DFT results

1. cubic Ca3Se4Sn (space group Pm-3m): vdW-DF3-opt2 (remark: doubtful: the gap is so narrow that the bands may be inverted) electron effective mass 0.07 m_e